At the r2SCAN level, intermetallic FeRh4Pt in No. 123 shows an average Bader volume of Fe of 10.2 Å3, an average Bader volume of Rh of 14.2 Å3 and an average Bader volume of Pt of 15.6 Å3.